Simulation summary

Crystal & Symmetry & Case & Method & Result \\
\hline
orthorhombic Mg$_{5}$Se$_{4}$S & Immm & - & r2SCAN meta-GGA & average on-site IFC (Mg) 65 N/m; average on-site IFC (Se) 96 N/m; average on-site IFC (S) 86 N/m \\
tetragonal CdZnTe$_{2}$ & P$\bar{4}$m2 & hole transport & PBEsol on HSE06 bands with spin–orbit coupling & total density-of-states effective mass at 300 K 0.38 m₀; effective density of states N$_{eff}$ at 300 K 0.60 ×10¹⁹ per cm³; modeled Seebeck coefficient at a carrier concentration of 1 × 10¹⁸ cm⁻³ and 300 K 380 μV K⁻¹; PF_max (model, 300 K) 9.9 μW/(cm K²); high-frequency relative permittivity 7.30; static relative permittivity 10.1 \\
CaIrO3 & Pnma & at 300 K & r2SCAN meta-GGA & κ$_{lat}$ 8.5 W/mK; lattice contribution to thermal conductivity in the isotopically pure limit 8.5 W/mK; lattice thermal conductivity at a crystallite size of 100 nm 5.8 W/mK; thermal diffusivity due to phonons 3.0 mm²/s; volumetric specific heat at constant volume 2.86 MJ/(m³ K); heat-capacity-weighted anharmonic linewidth (% of frequency) 1.7 \\
triclinic Pb$_{2}$Se$_{5}$ & P1 & - & r2SCAN+rVV10 & shortest Se–Se distance 2.38 angstrom; Pb–Se nearest-neighbor distance 2.96 angstrom \\